β-Si3N4(0001) surface terminated with 6.0 OH nm⁻² and 6.0 NH nm⁻², reaction O-H* + Ru(tmm)(CO)3 → O-Ru(CO)3(tmm·H)* (Ru(tmm)(CO)3 = tricarbonyl(trimethylenemethane)ruthenium) at a full inhibitor layer of bis(dimethylamino)dimethylsilane (bound by SiMe2(NMe2)2 + H* → SiC4H12N* + C2H7N; 2.0 per nm²), less one molecule per cell,, 1.50 nm² cell, gas at 10 Pa | transition-state theory on HSE06-D3(BJ)//r2SCAN+rVV10 (remark: not checked against measurements; the product can fall back, so it assumes a further step that takes 1 s; the slab has a lower form; with estimated vibrations) | log10 of the net rate per site in s⁻¹ at 150 °C, ignoring competing reactions: -10.2 | log10 of the net rate per site in s⁻¹ at 250 °C, ignoring competing reactions: -10.8 | log10 of the net rate per site in s⁻¹ at 350 °C, ignoring competing reactions: -11.4
the reaction SiHF3* → SiF3* + H* on Ru/Si-terminated CsCl-type RuSi(110) | harmonic transition-state theory on RPBE//rev-vdW-DF2 (remark: a pose with a barely broken bond is lower; the path may rise further; it probably has a faster way to split; only an estimate, as no saddle converged; the reactant is unbound in this method, so this means little) | 200 °C forward rate constant, log10(k/s⁻¹): 12.6 | 300 °C forward rate constant, log10(k/s⁻¹): 12.5 | 400 °C forward rate constant, log10(k/s⁻¹): 12.4
the Ti adatom on Si-terminated C49 TiSi2(010), ideal cut, lowest-energy termination | RPBE (remark: the same calculation in r2SCAN missed its lab check on pure metals' adatoms; its lowest form is Si vacancy plus Ti on Si's site plus 2 × Si adatom; a lower path may exist; this ideal face wouldn't be stable in equilibrium) | E_saddle (⊥ [100], relative to the unreconstructed defect): 0.28 eV
Σ9 (552)/(-1-12)[1-10] asymmetric tilt grain boundary in bcc W | RPBE (remark: the same calculation in r2SCAN missed its lab check) | grain-boundary energy, γ_GB: 2.526 J/m2
amorphous InGaZnO4 quenched at 270 K/ps, Zn atom (with a share of the trapped electrons; neighbours O at 1.92, 2.10 and 2.19 Å; nearest metal In at 2.68 Å; 1.73 Å from the defect) at an O vacancy (charge 0; the missing O was bonded to 1 In and 3 Zn; nearest metals In at 1.4 Å, Zn at 1.7 Å, Zn at 2.1 Å, Zn at 2.4 Å and Ga at 3.7 Å) | HSE06 on r2SCAN geometries (remark: such values missed their lab check; a learned potential made the glass) | zinc-67 quadrupolar coupling C_Q: -29.3 MHz | asymmetry parameter of the nuclear quadrupole interaction: 0.57
amorphous phase of In-Ga-Zn-O with 3:1:2 cation stoichiometry, In atom (bonded to 5 O; to 6 O without the defect; 2.52 Å from the defect) at an O vacancy (charge 0; the missing O was bonded to 2 In and 2 Zn; nearest metals Zn at 1.7 Å, In at 2.0 Å, Zn at 2.3 Å, In at 2.5 Å and In at 3.2 Å) | r²SCAN (remark: such values missed their lab check, which had only other elements; a learned potential made the glass; it may ionize in a larger cell; the sign means little, as η is near 1) | ¹¹⁵In nuclear quadrupole coupling constant (C_Q): 193 MHz | asymmetry parameter of the nuclear quadrupole interaction: 0.94
LiAu3 intermetallic in Pm-3m, cubic, r2SCAN structure | r2SCAN + Boltzmann transport with a constant relaxation time (remark: this method missed its lab check on Hall coefficients for a constant mean free path; the mean Hall coefficient's sign depends on the scattering that is assumed) | weak-field ordinary Hall coefficient at 295 K: 0.867 ×10⁻¹⁰ m³/C
AlN (wurtzite), Ga content 33.3% of cation sites, stress-free, one quasi-random Al32Ga16N48 cell | r²SCAN (remark: the same calculation in r2SCAN+rVV10 missed its lab check) | electromechanical coupling coefficient k_t²: 3.8 %
pristine W(110) compared with an amorphous Si3N4 surface carrying 4.3 NH2 and 4.3 NH groups per nm², initial uptake of tetraisopropoxohafnium after the inhibitor acetylacetone (enol) (100 Pa; a layer with a one-molecule gap in each cell wherever it stays), precursor at 10 Pa | transition-state theory on r2SCAN+rVV10 (no better than guessing on published processes) (remark: this method missed its lab check on sticking probabilities; first steps on ideal surfaces, not a film's selectivity; one patch of a glass that a learned potential made; the limits are for a further step that takes 1 s or no time; the slab has a lower form; this approach missed its lab check on selectivity; uptake on W(110) is rough) | lower limit of log10 of the uptake-rate ratio W(110)/Si3N4 at 150 °C: -4.5 | lower limit of log10 of the uptake-rate ratio W(110)/Si3N4 at 250 °C: -8.0 | lower limit of log10 of the uptake-rate ratio W(110)/Si3N4 at 350 °C: -9.8 | orders of magnitude by which uptake on W(110) is faster than on Si3N4 at 150 °C, upper limit: 0.0 | orders of magnitude by which uptake on W(110) is faster than on Si3N4 at 250 °C, upper limit: 0.0 | orders of magnitude by which uptake on W(110) is faster than on Si3N4 at 350 °C, upper limit: 0.4
amorphous Al5Mo, melt-quenched | GGA-PBEsol (remark: a learned potential made the glass) | d_min(Mo–Mo): 2.59 Å | smallest distance between molybdenum and aluminum atoms: 2.45 Å | d_min(Al–Al): 2.50 Å
gas-phase dissociation TaCl4(StBu) → TaCl4 + StBu | PBE0-D3(BJ)//ωB97X-D3(BJ) (remark: not checked against measurements) | 0 K bond dissociation energy: 2.75 eV
model native oxide of Cu: Cu2O(100), bridging OH coverage 5.6 per nm², reaction O-H* + Mo(MeCp)(CO)2(NO) → O-Mo(CO)2(NO)* + MeCpH (Mo(MeCp)(CO)2(NO) = dicarbonyl(methylcyclopentadienyl)(nitrosyl)molybdenum), 1.43 nm² cell | r2SCAN+rVV10 | QTAIM charge of the reacting O atom at the transition state: -1.17 e | QTAIM charge of the reacting H atom at the transition state: 0.39 e | QTAIM charge of the reacting Mo atom at the transition state: 1.64 e
gas-phase dissociation Si(OMe)3(OiPr) → Si(OMe)2(OiPr) + OCH3 | B2GP-PLYP-D3(BJ)//ωB97X-D3(BJ) (remark: not checked against measurements) | 0 K bond dissociation energy: 5.32 eV
atomic O adsorbed on Mo(110) precovered with 4.6 O per nm², 1.75 nm² cell | rev-vdW-DF2 | sum of net atomic Bader charges over the adsorbate: -1.03 e | adsorption-induced work function change: 0.08 eV | ω_max of the adsorbate (harmonic): 509 cm⁻¹
Ru_Mo in free-standing monolayer 2H-MoTe2 | dielectric-dependent range-separated hybrid r2SCAN (remark: such values missed their lab check) | (0/+) charge transition level above the VBM: 0.75 eV | (0/+) charge transition level below the CBM: 1.15 eV | ε(+1/0) − E_vac: -4.65 eV | (−/0) charge transition level above the VBM: 1.43 eV | (−/0) charge transition level below the CBM: 0.47 eV | ε(0/-1) − E_vac: -3.97 eV
Σ13 (510)[001] symmetric tilt grain boundary in CsCl-type IrAl | PBEsol+SOC + Landauer transport (remark: the same calculation in r2SCAN missed its lab check on pure metals' clean boundaries; the boundary changed form in its last relaxation) | resistance-area product: 6.76 fΩ m² | 1 − T̄ (T̄ = mean electron transmission probability): 68.3 % | Landauer conductance divided by cross-sectional area: 0.1011 ×10¹⁵ S/m²
SiO2 (amorphous, dried, strained and exposed Si, free OH: 1.4/nm²), surface Si atom (bonded to 3 O, and to F of the adsorbate; 1.5 Å below the adsorbate-free surface's top heavy atom) beside reacted HfF4 (split into F2Hf (on O) and 2 × F (on Si)), coverage 0.69 per nm² | HSE06 ΔSCF on r2SCAN+rVV10 geometries (remark: its lab check passed, but had no case like this; one small patch, and a learned potential made the glass; the surface is metastable, as it has a lower form; other products may be lower) | binding energy E_b of the silicon 2p3/2 level with respect to the vacuum level of the surface without adsorbates (calibrated to one measured line): 109.52 eV | Si 2p3/2 CLS relative to the substrate component: 0.67 eV
Al(CH3)Cp adsorbed on Al-terminated Al3Ta(110) | RPBE//rev-vdW-DF2 (remark: the same calculation in rev-vdW-DF2 missed its lab check) | reaction energy of formation from solid aluminum, gaseous CH4 and gaseous H2: 7.10 eV
single gas-phase pair of neutral Na and Cd atoms, lowest electronic state found, relative to the separate atoms | scalar-relativistic r2SCAN (remark: not checked against measurements) | energy relative to the separated atoms at R = 0.2 Å: 9632.7 eV | energy relative to the separated atoms at R = 0.25 Å: 5918.8 eV | energy relative to the separated atoms at R = 0.3 Å: 3890.2 eV | energy relative to the separated atoms at R = 0.35 Å: 2708.6 eV | energy relative to the separated atoms at R = 0.4 Å: 1946.8 eV | energy relative to the separated atoms at R = 0.45 Å: 1409.5 eV
Si substituting for Cu at the Σ5 (310)[001] symmetric tilt grain boundary in θ-CuAl2, one solute atom per 0.91 nm² | RPBE (remark: not checked against measurements) | minimum segregation energy over all sites, relative to a substitutional site in bulk CuAl2 (negative if bound): 0.01 eV
AlN in P63mc, wurtzite structure, in biaxial tension in (10-10), equal strains in the plane, free along its normal | r²SCAN (remark: on a coarse k-mesh that may miss the band edges) | bandgap at the r2SCAN peak stress: 1.99 eV
clean (-111)-oriented monoclinic HfO2 surface, C atom (in C2H3O2; bonded to 3 H and C) of reacted acetic acid (split into C2H3O2 (on Hf) and H (on O)), coverage 0.76 per nm² | r2SCAN+rVV10 (remark: other products may be lower) | interatomic distance between bonded C and H atoms: 1.09 Å | length of the C–C bond: 1.49 Å | vertical offset Δz from the highest non-H atom of the pre-adsorption surface: 2.6 Å
β-Ga2O3 in C2/m, monoclinic, F–Li defect pair (F_O–Li_Ga), in its lowest form at each charge | DD-r2SCAN (remark: the supercell may bias an open shell's anisotropy; not checked against measurements) | sensitivity of the defect formation energy to biaxial tensile strain in the (001) plane, charge state +1, electron chemical potential at the VBM: -83 meV/% | slope of defect formation energy vs. tensile strain, uniaxial stress along [100], charge +1, Fermi level at the valence band edge: -58 meV/%
single gas-phase pair of neutral Ga and Hf atoms, lowest electronic state found, relative to the separate atoms | scalar-relativistic r2SCAN (remark: not checked against measurements) | energy relative to the separated atoms at R = 0.35 Å: 7838.1 eV | energy relative to the separated atoms at R = 0.4 Å: 5279.6 eV | energy relative to the separated atoms at R = 0.45 Å: 3688.9 eV | energy relative to the separated atoms at R = 0.5 Å: 2647.5 eV | energy relative to the separated atoms at R = 0.6 Å: 1415.5 eV | energy relative to the separated atoms at R = 0.7 Å: 771.2 eV